compound, symmetry, theory, E_f [eV atom⁻¹], measured
cesium cadmium arsenide CsCd₄As₃, P4/mmm, DFT-r2SCAN, -0.4, -
potassium magnesium antimonide KMgSb, P4/nmm, DFT-PBE, -0.6, -
sodium arsenide NaAs, P2₁2₁2₁, r²SCAN+rVV10, -0.5, "formation enthalpy -96.2 kJ/mol (single crystal, 298.15 K)"
strontium iron scandium oxide Sr₄FeScO₈, P4/mmm, DFT-r2SCAN, -2.8, -
magnesium cadmium zinc sulfide Mg₂CdZnS₄, Pm, HSEsol, -1.2, -
lead copper oxide PbCuO₂, P4/nmm, r²SCAN+rVV10, -0.9, -
Cd₃TeSe₂I₄, Pm, DFT-HSE06, -0.6, -
CoTeSe, P2/m, DFT-r2SCAN, -0.2, -
lutetium gallium carbide Lu₃GaC, Pm3̄m, DFT-r2SCAN, -0.6, -
ruthenium niobium iodide RuNbI₆, F222, r²SCAN+rVV10, -0.4, -
(H3O)2NaAl3F12, Pmna, r²SCAN+rVV10, -2.8, -
Gd2H4Te, R-3m, DFT-r2SCAN, -0.9, -